Simulation summary

InSe, sheet, +1.5% biaxial strain in its plane
functional: PW91
directionally averaged hole effective mass (harmonic mean): 3.784 m₀

ZrTiSi2 (P2_1/m, monoclinic)
functional: GGA-PBEsol
unit-cell edge length a: 5.137 Å
b lattice parameter: 3.694 Å
c: 6.733 Å
D_calc: 5.077 g/cc
⟨d_NN⟩: 2.528 Å
conventional unit cell angle β: 91.25 deg

Sr3Hf2ZrO9 (P-3m1, trigonal)
functional: GGA-PBE
effective mass of electrons: 0.48 m₀

WTi3Si4 (Pmm2, orthorhombic)
functional: PET-OMAD-S (machine-learned potential)
remark: without LO-TO splitting
highest optical phonon frequency at Γ: 444 cm-1

B20 ruthenium monosilicide
functional: GGA-PBEsol
D_calc: 8.325 g/cc
⟨d_NN⟩: 2.378 Å
unit-cell edge length a: 4.688 Å
mean distance d_avg of the 13 nearest atoms from the Ru site: 2.682 Å
measured: density 8.25 g/cm³ (FeSi type), a = 4.703 Å (FeSi type)

Sr2NiMoO6 (Fm-3m), +2% biaxial strain in the (001) plane, other dimensions held
functional: PET-OMat-S (machine-learned potential)
energy difference ΔE with respect to the unstrained lattice: 9.241 meV per atom
half-trace of the in-plane stress tensor (compression negative): 5.541 GPa

TiNb2CN2 (I4mm, tetragonal)
functional: vdW-DF-cx
D(E) averaged from about 0.2 eV below to about 0.2 eV above E_F: 0.406 states/eV per atom

Na2Li2OSe (R3m)
functional: GGA-PBEsol
effective mass of electrons: 0.31 m₀

Sr2HfSnO6 (P4/mmm, tetragonal)
functional: MACE-MPA-0+D3(BJ) (machine-learned potential)
average volume per atom: 13.8 Å3/atom

Cd5PbS6 (Cm, monoclinic)
functional: r²SCAN
D_calc: 4.949 g/cc
⟨d_NN⟩: 2.561 Å
unit-cell edge length a: 7.246 Å
b lattice parameter: 12.83 Å
c: 7.372 Å
conventional unit cell angle β: 109.7 deg

Sr2H2ClBr (P4mm, tetragonal), at a pressure of 16 GPa
functional: PET-OMAD-S (machine-learned potential)
lowest zone-center optical phonon frequency (negative if imaginary): 115.3 cm-1

PbSiP2 (P3m1, trigonal)
functional: r²SCAN
calculated VBM–CBM gap: 0.37 eV

rutile germanium oxide, -3% (001) biaxial strain
functional: r²SCAN
energy difference ΔE with respect to the unstrained lattice: 24.62 meV per atom
half-trace of the in-plane stress tensor (compression negative): -14.08 GPa

V2Cd9Ga3 (P-3m1, trigonal)
functional: GGA-PBE
ΔE_f: 0.05 eV atom⁻¹

AgCu2Al2 (R3m, rhombohedral)
functional: EAM (force field)
bulk modulus B: 113 GPa

CdZnO2 (P-4m2), +1% biaxial strain in the (100) plane
functional: GGA-PBE
c: 5.018 Å
D_calc: 5.924 g/cc
⟨d_NN⟩: 2.075 Å
shortest Cd–X distance (X in the first shell): 2.228 Å
maximum first-shell bond length around cadmium: 2.229 Å
perpendicular strain ε_⊥ along the (100) normal: -1.022 %